Compound & Symmetry & Case & Method & Bulk modulus [GPa] \\
\hline
C$_4$H$_{20}$B$_4$Br$_2$N$_2$O$_6$ & P$\bar{1}$, #2 & at a pressure of 3 GPa & r2SCAN+D3(BJ) & 32 \\